Calculated properties

Crystal & Case & Method & Remark & E$_{TS}$ − E$_{IS}$, with the adsorbed reactant as initial state [eV] \\
\hline
surface reaction BH$_{2}$N(C(CH$_{3}$)(NCH$_{3}$))(CH$_{3}$)(ads) → Me-amd(ads) + BH$_{2}$(ads) on Ru(10$\bar{1}$1) & Me-amd: N,N'-dimethylacetamidinate & r²SCAN+rVV10//rev-vdW-DF2 & the same calculation in rev-vdW-DF2 missed its lab check; a lower, chelated state may have been missed & 1.16 \\